We ran r2SCAN on MgBiLiO4 (Imma) and found that its number of 6s electrons per bismuth atom in filled states is 1.0, its mean energy of the filled bismuth 6s states measured from the valence band edge is -8.24 eV, its number of 6p electrons per bismuth atom in filled states is 1.1, its mean energy of the filled bismuth 6p states measured from the valence band edge is -3.50 eV, its number of 2p electrons per oxygen atom in filled states is 5.1 and its mean energy of the filled oxygen 2p states measured from the valence band edge is -1.53 eV.
When Sn2AlAu5 (C2/m) is calculated with r2SCAN, the number of 5d electrons per gold atom in filled states is 9.7, the centre of gravity of the occupied Au 5d states with respect to the Fermi energy is -4.90 eV, the number of 3p electrons per aluminum atom in filled states is 2.2, the centre of gravity of the occupied Al 3p states with respect to the Fermi energy is -4.29 eV, the number of 5s electrons per tin atom in filled states is 1.8 and the centre of gravity of the occupied Sn 5s states with respect to the Fermi energy is -6.90 eV.